DFT results

- BaCaAg2Zn2 [P-3m1, #164]: GGA-PBEsol (remark: without LO-TO splitting) highest zone-center phonon frequency 188 cm⁻¹
- Y5Ru4Ni [P4/mmm, #123]: MACE-MPA-0 (machine-learned potential) (remark: without LO-TO splitting) highest zone-center phonon frequency 184 cm⁻¹
- CrV2MoN4 [P3m1, #156]: r²SCAN (remark: without LO-TO splitting) highest zone-center phonon frequency 669 cm⁻¹
- LaAg8Te6 [R-3, #148]: MACE-MPA-0 (machine-learned potential) (remark: without LO-TO splitting) highest zone-center phonon frequency 141 cm⁻¹
- Rh2InSn [I4/mmm, #139]: WC (remark: without LO-TO splitting) highest zone-center phonon frequency 178 cm⁻¹
- MoNiB2 [Pnma, #62]: MACE-MPA-0 (machine-learned potential) (remark: without LO-TO splitting) highest zone-center phonon frequency 762 cm⁻¹
- Cu4MnSe4 [I-42m, #121]: PET-OMat-S (machine-learned potential) (remark: without LO-TO splitting) highest zone-center phonon frequency 234 cm⁻¹
- ZrCoCu2 [I4/mmm]: r²SCAN (remark: without LO-TO splitting) highest zone-center phonon frequency 246 cm⁻¹
- CrZrTaC3 [Imm2, #44]: MACE-MPA-0 (machine-learned potential) (remark: without LO-TO splitting) highest zone-center phonon frequency 650 cm⁻¹
- MgIn2Po4 [I-42m]: GGA-PBEsol (remark: without LO-TO splitting) highest zone-center phonon frequency 235 cm⁻¹
- Hf3TaSe8 [P2/m, #10]: rVV10 (remark: without LO-TO splitting) highest zone-center phonon frequency 219 cm⁻¹
- Na2AgCl3 [Immm, #71]: PET-MAD-S 1.6 (machine-learned potential) (remark: without LO-TO splitting) highest zone-center phonon frequency 192 cm⁻¹